[r2SCAN+U and HSE06] Bi2CuMnO6 (C2) (remark: signs depend on the cell's orientation): d34 = -19.8 pC/N, d36 = -2.3 pC/N
[r2SCAN meta-GGA] TaPtGa (F-43m) (remark: signs depend on the cell's orientation): d14 = 2.5 pC/N
[r2SCAN meta-GGA] CuSc5Se8 (F-43m) (remark: signs depend on the cell's orientation): d14 = 1.1 pC/N
[r2SCAN+U and HSE06] YBi2NiO6 (R3) (remark: signs depend on the cell's orientation): d11 = -23.8 pC/N, d14 = -22.3 pC/N, d15 = -13.0 pC/N, d22 = -12.1 pC/N, d31 = -6.5 pC/N, d33 = 6.7 pC/N
[r2SCAN+rVV10 and r2SCAN] MgCd2Se2S (Cmc21) (remark: signs depend on the cell's orientation): d15 = -13.6 pC/N, d24 = -14.0 pC/N, d31 = -4.5 pC/N, d32 = -4.5 pC/N, d33 = 9.1 pC/N
[r2SCAN meta-GGA] BaSrAg2Te2F2 (P4mm) (remark: signs depend on the cell's orientation): d15 = -4.4 pC/N, d31 = -2.4 pC/N, d33 = 4.5 pC/N
[r2SCAN+rVV10 and r2SCAN] TlSmP2Se6 (P21) (remark: signs depend on the cell's orientation): d14 = 3.8 pC/N, d16 = -4.5 pC/N, d21 = -1.6 pC/N, d22 = -1.6 pC/N, d23 = 0.9 pC/N, d25 = 5.4 pC/N
[r2SCAN meta-GGA] high-temperature barium germanate (remark: signs depend on the cell's orientation): d14 = -1.3 pC/N, d25 = -0.2 pC/N, d36 = -4.1 pC/N
[r2SCAN meta-GGA] YSiF7 (P21) (remark: signs depend on the cell's orientation): d14 = 1.7 pC/N, d16 = -2.2 pC/N, d21 = 2.6 pC/N, d22 = -9.0 pC/N, d23 = -0.4 pC/N, d25 = 1.5 pC/N
[r2SCAN meta-GGA] Cu2InBS4 (I-4) (remark: signs depend on the cell's orientation): d14 = -5.5 pC/N, d15 = -1.2 pC/N, d31 = -1.7 pC/N, d36 = -3.2 pC/N
[r2SCAN meta-GGA] NdP3O9·3H2O (P-6) (remark: signs depend on the cell's orientation): d11 = -3.0 pC/N, d22 = 1.5 pC/N
[r2SCAN+rVV10 and r2SCAN] LaInGeS4 (P21) (remark: signs depend on the cell's orientation): d14 = -2.9 pC/N, d16 = 15.1 pC/N, d21 = -4.4 pC/N, d22 = -1.9 pC/N, d23 = 9.7 pC/N, d25 = -6.7 pC/N
[r2SCAN meta-GGA] alpha-GaPO4 (P3121) (remark: signs depend on the cell's orientation): d11 = 4.9 pC/N, d14 = 1.8 pC/N; vs expt.: piezoelectric coefficient d14 = 1.9 pC/N
[r2SCAN meta-GGA] SrCaZn2F8 (I-4) (remark: signs depend on the cell's orientation): d14 = -3.4 pC/N, d15 = -7.4 pC/N, d31 = 0.4 pC/N, d36 = -5.4 pC/N
[r2SCAN meta-GGA] LaY7O12 (I212121) (remark: signs depend on the cell's orientation): d14 = 1.1 pC/N, d25 = 0.8 pC/N, d36 = 0.7 pC/N
[r2SCAN+U and HSE06] Fe2ScSnO6 (P1) (remark: signs depend on the cell's orientation): d31 = 0.9 pC/N, d32 = 0.0 pC/N, d33 = 0.6 pC/N, d34 = -0.8 pC/N, d35 = 2.4 pC/N, d36 = -0.6 pC/N